Within rev-vdW-DF2, the band of the Si-Si stretch of SiH3 bonded to Si (one mode per cell) at the reacting site after the step Si2H6(g) → Si2H5* + H* (at the two atoms of one dimer (bare Si and bare C)) on clean 2×1-reconstructed Si(001) surface (2.4 nm² supercell) (remark: the product may have lower forms) is found to have a harmonic vibrational wavenumber ν̃ of 408 cm-1.
Within r2SCAN+rVV10, the band of the O-H stretch of OH bonded to Si (one mode per cell) at the reacting site after the step O-H* + (O)2HfCl2* → (O)3HfCl* + HCl (earlier: HfCl4 binds at O-H and loses Cl as HCl, then the grafted group loses Cl as HCl to another O-H) on amorphous SiO2 with 4.1 OH/nm² (1.5 nm² supercell) (remark: such values missed their lab check in r2SCAN+rVV10; one small patch, and a learned potential made the glass; the product may have lower forms) is found to have a harmonic vibrational wavenumber ν̃ of 3852 cm-1, an anharmonic frequency (Morse estimate) of 3668 cm-1 and an ω_harm (D in place of H) of 2805 cm-1.